| compound | space group | theory | remark | average nearest-neighbor distance at the 6-coordinate Cu site [Å] |
|---|---|---|---|---|
| Sr$_2$CuI$_6$ | C2/m, No. 12 | r2SCAN+rVV10 | - | 2.886 |
| Ba4Cu2AsP | P2/m | r2SCAN | - | 3.482 |
| CuB2O4 | C2/c | HSE06 | not the ground state | 2.187 |